Simulation summary

- WMoO6 (P-1): r2SCAN+U+rVV10 bulk modulus K 49 GPa
- ScPt5 (Cmmm): r²SCAN bulk modulus K 231 GPa